DFT results

With RPBE//rev-vdW-DF2, we obtain for the CH$_{2}$C(C)CH* + O* → CH$_{2}$C(C)C* + OH* step on the (10$\bar{1}$5) surface of Ru an activation energy relative to the separately adsorbed reactants of 1.76 eV.

With r2SCAN+rVV10//rev-vdW-DF2, we obtain for the elementary step cyclo[C(CHCH)CCHCHCH]* + O* -> cyclo[C(CHC)CCHCHCH]* + OH* on the Rh(211) surface (remark: the same calculation in rev-vdW-DF2 missed its lab check; the slab's lower magnetic state isn't used) an activation energy relative to the separately adsorbed reactants of 1.00 eV.

Calculations on the elementary step cyclo[CCCHCHCHCH]* + O* -> cyclo[CCCCHCHCH]* + OH* on the Mo(321) surface with optB88-vdW//rev-vdW-DF2 (remark: the same calculation in rev-vdW-DF2 missed its lab check; the barrier may be too low, as DFT didn't follow the whole path) yield an activation energy relative to the separately adsorbed reactants of 1.72 eV.

Calculations on the reaction CCHCH2CHCCHCH2CO* + O* → CCHCH2CHCCCH2CO* + OH* on Ir(111) with RPBE//rev-vdW-DF2 (remark: the barrier may be too low, as DFT didn't follow the whole path) yield an activation energy relative to the separately adsorbed reactants of 1.25 eV.

Calculations on the reaction WCl6* + B* → WCl5* + BCl* on W(110) with RPBE//rev-vdW-DF2 (remark: only an estimate, as no saddle converged; further bonds break past the saddle) yield an activation energy relative to the separately adsorbed reactants of 0.55 eV.